Al2CMo3 (space group P4132, cubic), W_{Mo} center, 1 in every 12 substituted by rev-vdW-DF2 -> density of states within about 0.4 eV of the Fermi level 0.668 states/eV per atom
BaH4O4P2 (space group Ccce, orthorhombic), Cl_{O} center, 1 in every 16 substituted by r²SCAN+D3(BJ) -> substitution energy 3.60 eV